Computed values

| compound | symmetry | system | method | E_vac − EF [eV] |
|---|---|---|---|---|
| CaSc4Pd5 | P4/mmm | (101) surface plane, outermost layer half a plane of CaPd, subsurface ScPd | r2SCAN | 3.39 |